amorphous Ga-Zn oxide (Ga:Zn = 5:1), Ga atom (with a share of the trapped electrons; neighbours O at 1.84, 1.92 and 1.95 Å; nearest metal Ga at 2.47 Å; 1.65 Å from the defect) at an O vacancy with one H 2.8 Å away (charge -1; as H on metal; the missing O was bonded to 3 Ga; the metals nearest to the vacant site are Ga at 1.5 Å, Ga at 1.6 Å, Ga at 2.3 Å, Ga at 2.9 Å and Ga at 3.1 Å)
functional: LAK ΔSCF on r2SCAN geometries
remark: not checked against measurements; a learned potential made the glass; metals trap two of the electrons; without the cell's charged background, about 0.2 eV higher per unit of positive charge
core-level Ga 2p binding-energy shift (relative to its element's mean in the defect-free film): -0.90 eV

amorphous InGaO_x (In/Ga = 1/5), Ga atom (neighbours O at 1.84, 1.90 and 1.90 Å; H at 1.53 Å; nearest metal Ga at 3.00 Å; 1.53 Å from the defect) at interstitial H (charge -1; as H on metal; nearest metals Ga at 1.5 Å, Ga at 2.7 Å, Ga at 2.9 Å, In at 3.2 Å and Ga at 3.3 Å)
functional: HSE06 ΔSCF on r2SCAN geometries
remark: not checked against measurements; a learned potential made the glass; usually not the lowest form at this charge; includes a lasting rearrangement of the glass; without the cell's charged background, about 0.2 eV higher per unit of positive charge
core-level Ga 2p binding-energy shift (relative to its element's mean in the defect-free film): 0.10 eV

In-Ga-Zn oxide (amorphous, 1:3:2 metal atomic ratio), Ga atom (neighbours O at 1.78, 1.82, 1.87 and 1.95 Å; nearest metal Ga at 2.75 Å; 2.37 Å from the defect) at an O vacancy (charge +2; the missing O was bonded to 1 In and 2 Ga; nearest metals Ga at 2.4 Å, In at 2.5 Å, Ga at 2.5 Å, Zn at 2.9 Å and Zn at 3.3 Å)
functional: LAK ΔSCF on r2SCAN geometries
remark: not checked against measurements; a learned potential made the glass; without the cell's charged background, about 0.2 eV higher per unit of positive charge
core-level Ga 2p binding-energy shift (relative to its element's mean in the defect-free film): 0.43 eV

In-Ga-Zn oxide (amorphous, 2:3:1 metal atomic ratio), Ga atom (neighbours O at 1.81, 1.83 and 1.88 Å; H at 1.56 Å; nearest metal Ga at 2.78 Å; 1.56 Å from the defect) at interstitial H (charge -1; as H on metal; nearest metals Ga at 1.6 Å, Ga at 2.3 Å, Ga at 2.5 Å, Ga at 2.7 Å and Ga at 3.0 Å)
functional: r2SCAN ΔSCF
remark: not checked against measurements; a learned potential made the glass; usually not the lowest form at this charge; without the cell's charged background, about 0.2 eV higher per unit of positive charge
core-level Ga 2p binding-energy shift (relative to its element's mean in the defect-free film): -0.45 eV

amorphous Ga2O3, Ga atom (neighbours O at 1.82, 1.84 and 1.88 Å; H at 1.58 Å; nearest metal Ga at 3.03 Å; 1.58 Å from the defect) at an O vacancy holding one H (charge +1; as H on metal; the missing O was bonded to 3 Ga; nearest metals Ga at 1.7 Å, Ga at 1.9 Å, Ga at 2.3 Å, Ga at 3.0 Å and Ga at 3.7 Å)
functional: HSE06 ΔSCF on r2SCAN geometries
remark: not checked against measurements; a learned potential made the glass; without the cell's charged background, about 0.2 eV higher per unit of positive charge
core-level Ga 2p binding-energy shift (relative to its element's mean in the defect-free film): 0.35 eV

amorphous GaZnO_x (Ga/Zn = 1/2), Ga atom (neighbours O at 1.86, 1.88 and 1.89 Å; H at 1.62 Å; nearest metal Zn at 2.93 Å; 1.62 Å from the defect) at an O vacancy holding two H (charge 0; as two H on metals; the missing O was bonded to 1 Ga and 3 Zn; nearest metals Ga at 1.8 Å, Zn at 2.1 Å, Zn at 2.2 Å, Zn at 3.1 Å and Zn at 3.2 Å)
functional: LAK ΔSCF on r2SCAN geometries
remark: not checked against measurements; a learned potential made the glass; includes a lasting rearrangement of the glass
core-level Ga 2p binding-energy shift (relative to its element's mean in the defect-free film): 0.56 eV

amorphous GaZnO_x (Ga/Zn = 2/1), Ga atom (neighbours O at 1.84, 1.88 and 1.94 Å; H at 1.60 Å; nearest metal Ga at 2.86 Å; 1.6 Å from the defect) at an O vacancy holding two H (charge 0; as two H on metals; the missing O was bonded to 2 Ga and 1 Zn; nearest metals Ga at 2.0 Å, Zn at 2.0 Å, Ga at 2.3 Å, Ga at 3.2 Å and Ga at 3.2 Å)
functional: LAK ΔSCF on r2SCAN geometries
remark: not checked against measurements; a learned potential made the glass
core-level Ga 2p binding-energy shift (relative to its element's mean in the defect-free film): 0.29 eV

GaAs, Be–vacancy defect pair (Be_Ga–V_As), charge +2, atom: Ga with 3 As at 2.39 to 2.40 Å, 3.0 Å from the defect
functional: HSE06 ΔSCF on r2SCAN geometries
remark: such values missed their lab check, which had only other elements; one k-point can split like atoms by about 0.3 eV
core-level Ga 2p binding-energy shift (relative to the perfect crystal): 1.03 eV